First-principles data

Crystal & System & Method & Result \\
\hline
reaction Ru(C2H5)Cp(CO)2* → Ru(C2H4)Cp(CO)2* + H* on Ru(0001) precovered with 1.3 (Cp) per nm² & 1.59 nm² cell & rev-vdW-DF2 & C-H distance in the transition state (breaking bond) 1.56 Å; magnitude of the transition state's imaginary frequency (rigid slab) 985 cm-1; net Bader charge on the adsorbate in the transition state -1.12 e; zero-point correction to the forward barrier -0.19 eV \\
CHC(C)O + O → CC(C)O + OH reaction with all species adsorbed on Mo(111) & - & rev-vdW-DF2 & C-H distance in the transition state (breaking bond) 1.45 Å; H-O distance in the transition state (forming bond) 1.23 Å; magnitude of the transition state's imaginary frequency (rigid slab) 1535 cm-1; net Bader charge on the adsorbate in the transition state -2.90 e; zero-point correction to the forward barrier -0.14 eV \\